DFT results

CeTi (#166) was studied in PET-OMat-S (machine-learned potential), where its lowest optical phonon frequency at Γ (imaginary shown as negative) equals 35.40 cm^-1.

Within PET-OMat-S (machine-learned potential), WSiC2 (P63mc) is found to have a lowest optical phonon frequency at Γ (imaginary shown as negative) of 57.34 cm^-1.

Within LDA, beta-InSe (P63/mmc) is found to have a lowest optical phonon frequency at Γ (imaginary shown as negative) of 17.22 cm^-1.

Within MACE-MPA-0 (machine-learned potential), Y2InPb5 (#139) is found to have a lowest optical phonon frequency at Γ (imaginary shown as negative) of 25.28 cm^-1.

Within PET-OMAD-S (machine-learned potential), a two-dimensional structure of MoSSe (strained -2% along both in-plane axes) is found to have a lowest optical phonon frequency at Γ (imaginary shown as negative) of 133.8 cm^-1.

InGaZnO4 (#160) was studied in CHGNet 0.3.0 (machine-learned potential), where its lowest optical phonon frequency at Γ (imaginary shown as negative) equals 80.41 cm^-1.

Within PET-OMat-S (machine-learned potential), alpha-GeTe (R3m) (+2% biaxial strain in the (0001) plane) is found to have a lowest optical phonon frequency at Γ (imaginary shown as negative) of 80.15 cm^-1.

Within PBEsol, NaAu2 (Fd-3m) is found to have a lowest optical phonon frequency at Γ (imaginary shown as negative) of 54.23 cm^-1.

Within SevenNet-l3i5 (machine-learned potential), NaZnAs (#129) (biaxial ε∥ = +0.75%, (001) plane) is found to have a lowest optical phonon frequency at Γ (imaginary shown as negative) of 77.15 cm^-1.

Within PBEsol, rock-salt TiN (Fm-3m) (-1% uniaxial strain along [110]) is found to have a lowest optical phonon frequency at Γ (imaginary shown as negative) of 531.6 cm^-1.

Within PBE, InAl2P2As (P3m1) (+1.12% shear strain between [1-100] and [11-20]) is found to have a lowest optical phonon frequency at Γ (imaginary shown as negative) of 54.75 cm^-1.

Within SevenNet-l3i5 (machine-learned potential), ThCrSe3 (#63) is found to have a lowest optical phonon frequency at Γ (imaginary shown as negative) of 50.37 cm^-1.

wurtzite GaSb (#186) (uniaxially strained by +2.4% along [11-20], zero transverse strain) was studied in r²SCAN, where its lowest optical phonon frequency at Γ (imaginary shown as negative) equals 38.74 cm^-1.

Within PET-OMat-S (machine-learned potential), Mn2Fe2PtNi5 (P4mm) is found to have a lowest optical phonon frequency at Γ (imaginary shown as negative) of 55.81 cm^-1.

Within PBEsol, Al2NP (#31) is found to have a lowest optical phonon frequency at Γ (imaginary shown as negative) of 83.33 cm^-1.

NiO (#131) was studied in PET-OMAD-S (machine-learned potential), where its lowest optical phonon frequency at Γ (imaginary shown as negative) equals 224.2 cm^-1.